Formula  Space group  Case  Functional  Result
cadmium oxide  Fm3̄m, No. 225  As substitutional on O (As_O), dopant: As, 12.5%  hybrid DFT (HSE06)  density of states within about 0.4 eV of the Fermi energy 0.265 states/eV per atom
ordered Sn₀.₈Ge₀.₂Te  I4, No. 79  (110) surface plane, 13.9-Å-thick slab  DFT-LDA  IP 4.8 eV